With ωB97X-D3(BJ), we obtain for gaseous Fe(CO)3(thf)⁺ (quartet, cation of: tricarbonyl(tetrahydrofuran)iron) (remark: a ground state's spin is unsure) a Hirshfeld atomic charge of Fe of 0.18 e, a Hirshfeld group charge per coordinated carbonyl of 0.16 e, a Hirshfeld charge on the tetrahydrofuran ligand of 0.34 e, a net Hirshfeld spin population at the Fe site of 2.79, a sum of the C and O Hirshfeld spin populations in each carbonyl ligand of 0.04 and a Hirshfeld spin population on the tetrahydrofuran ligand of 0.07.